PBEsol on HSE06 geometries gives the V_O–N_O complex in monoclinic zirconia (No. 14) (charge 0, spin 1/2, on the O site with 4 Zr at a mean 2.21 Å and the O site with 3 Zr at a mean 2.09 Å, about C1 symmetry, nucleus: Zr with 7 O at 2.06 to 2.28 Å, 3.39 Å from the atom with the most spin) (remark: hardly checked against measurements for such a metal; much of the isotropic part may be the PAW potential's error; the isotropic part is numerically unsure by about 3 MHz; the orbital term is left out, and may be large; the isotropic part lacks core polarization) a ⁹¹Zr isotropic hyperfine coupling constant of -8.98 MHz.